DFT results

Within SCAN+rVV10, IrRh2Te3S6 (C2/m) (remark: doubtful: it includes the strain energy of another functional's geometry) is found to have an enthalpy of mixing ΔH_mix from the R-3m end members RhTeS2 and IrTeS2 of 0.666 meV/atom.